crystal; symmetry; functional; result
tetragonal Ca2Cu4Sn3Ge; #115; r2SCAN meta-GGA; "⟨q_Bader⟩(Ca) 1.42 e; ⟨q_Bader⟩(Cu) -0.39 e; ⟨q_Bader⟩(Sn) -0.29 e; ⟨q_Bader⟩(Ge) -0.41 e"
orthorhombic Ba2TaOS3; #71; r2SCAN meta-GGA; product of resistivity and electron mean free path along the least favourable axis 757 ×10⁻¹⁶ Ω m²